* ZrGeO4 [I41/amd, no. 141]: r²SCAN modulus of rigidity 89 GPa, Young's modulus (Y) 235 GPa
* linzhiite (FeSi2): r²SCAN hyperbolic window width ΔE 0.00 eV, C* 2, L* value 73, color coordinate a* 0.00, b* 2, ratio of the second-largest to the largest principal plasma energy 0.85
* Li3CrF6 [P21/c, no. 14]: derived from harmonic phonons (r2SCAN+U, with PBEsol+U's Born charges) r2SCAN+U lattice heat capacity per unit volume at 298 K in the harmonic approximation 3.55 MJ/(m³·K)
* InGeTe3 [P-31m, no. 162]: r2SCAN+rVV10 ΔHf -0.26 eV atom⁻¹
* KMgBi [P4/nmm, no. 129]: r2SCAN+rVV10 bulk modulus 24 GPa
* Zr2Se3 [C2/m, no. 12], start: r²SCAN: G0W0@r2SCAN G0W0 electron lifetime at 2 eV 2.9 fs, hot-electron inelastic mean free path at 2 eV calculated with G0W0 0.6 nm, G0W0 hole lifetime at 2 eV 15.3 fs, hot-hole inelastic mean free path λh at 2 eV from one-shot GW 5.3 nm, hot-electron inelastic mean free path at 5 eV calculated with G0W0 0.6 nm
* Sr2Br3F13 [P-1]: PBE0 ΔHf -1.92 eV atom⁻¹
* LiZnGe [F-43m, no. 216]: PBEsol ΔHf -0.15 eV atom⁻¹